Simulation summary

Formula	Symmetry	Case	Method	E_form (EF at midgap) [eV]
SrSn2Cl6·5H2O	C2/c, #15	O-on-Cl antisite (OCl), 8f (0.14, 0.17, 0.96), at equilibrium with the competing phases the host would decompose into	r2SCAN+rVV10 with HSE06 band edges	1.02